r2SCAN+rVV10 gives monoclinic NaSbSe2 (C2/c) a mean Bader basin volume (Na) of 9.7 Å³, a mean Bader basin volume (Sb) of 24.6 Å³ and a mean Bader basin volume (Se) of 35.7 Å³.
r²SCAN gives orthorhombic Pd6GeBi2 (Immm) a mean Bader basin volume (Pd) of 19.0 Å³, a mean Bader basin volume (Ge) of 12.8 Å³ and a mean Bader basin volume (Bi) of 22.9 Å³.
r²SCAN gives tetragonal Ta4Pt5Ge5 (I-4) a mean Bader basin volume (Ta) of 14.3 Å³, a mean Bader basin volume (Pt) of 24.2 Å³ and a mean Bader basin volume (Ge) of 18.3 Å³.
r²SCAN gives rhombohedral RuRh2Pd (R-3m) a mean Bader basin volume (Ru) of 13.2 Å³, a mean Bader basin volume (Rh) of 14.0 Å³ and a mean Bader basin volume (Pd) of 14.5 Å³.
r²SCAN predicts that tetragonal ScVCu4Zn2 (P4/mmm) has a mean Bader basin volume (Sc) of 10.3 Å³, a mean Bader basin volume (V) of 10.8 Å³, a mean Bader basin volume (Cu) of 14.8 Å³ and a mean Bader basin volume (Zn) of 13.8 Å³.
r²SCAN gives Ba2LaNbO6 (C2/m) a mean Bader basin volume (Ba) of 23.7 Å³, a mean Bader basin volume (La) of 17.8 Å³, a mean Bader basin volume (Nb) of 8.9 Å³ and a mean Bader basin volume (O) of 14.6 Å³.
r2SCAN+rVV10 predicts that rhombohedral Rb2K2BeP2 (R-3m) has a mean Bader basin volume (Rb) of 32.1 Å³, a mean Bader basin volume (K) of 24.9 Å³, a mean Bader basin volume (Be) of 4.2 Å³ and a mean Bader basin volume (P) of 54.8 Å³.
r2SCAN+U gives Ni2FeO4 (Fd-3m) a mean Bader basin volume (Ni) of 7.8 Å³, a mean Bader basin volume (Fe) of 9.7 Å³ and a mean Bader basin volume (O) of 11.3 Å³.